r²SCAN+U predicts that ZrCrBa<sub>2</sub>O<sub>6</sub> (I4/mmm) has a bulk over shear modulus of 1.59, a longitudinal sound speed of 7.00 km/s, a transverse sound speed of 4.10 km/s, a mean sound speed of 4.54 km/s, a Debye temperature of 570 K and a minimum lattice thermal conductivity of 1.5 W/(m K).
r²SCAN+rVV10 predicts that C<sub>13</sub>H<sub>18</sub>ClNO<sub>2</sub>S (P-1) has a mean Bader basin volume (C) of 9.5 Å³, a mean Bader basin volume (H) of 6.3 Å³, a mean Bader basin volume (O) of 17.9 Å³, a mean Bader basin volume (N) of 13.0 Å³, a mean Bader basin volume (S) of 5.6 Å³ and a mean Bader basin volume (Cl) of 28.7 Å³.
DFT (r2SCAN) predicts that IrRhTi<sub>2</sub> (Cmmm) has an elastic constant (C44) of 66.6 GPa, an elastic constant (C55) of 58.5 GPa and an elastic constant (C66) of 68.0 GPa.
DFT (r2SCAN) gives SrIn4Ga2 (Cmmm) an interband ε2 (3 eV) of 12 and an interband ε2 (5 eV) of 2.3.
r²SCAN+U+rVV10 gives Fe<sub>2</sub>NaRbI<sub>8</sub> (P-3) a formation energy of -0.70 eV/atom.
DFT (r2SCAN) gives SrNa<sub>5</sub>Cl<sub>7</sub> (Cmcm) an electrons per atom (filled shells, Cl 3p) of 5.8 and a band centre from the valence band top (filled shells, Cl 3p) of -0.95 eV.
DFT (r2SCAN) predicts that Ba<sub>4</sub>TlSbO<sub>8</sub> (Cmmm) has a hole mass (along c) of 1.2 m_e, a hole mass (along a) of 1.3 m_e and a hole mass (along b) of 7.4 m_e.
DFT (r2SCAN) gives Tl2CuPdCl6 (I4/mmm) a magnetic moment of 0.06 μB/atom.